Q: What does DFT-r2SCAN give for gamma-Bi₂MoO₆?
A: The formation energy is -1.7 eV/atom.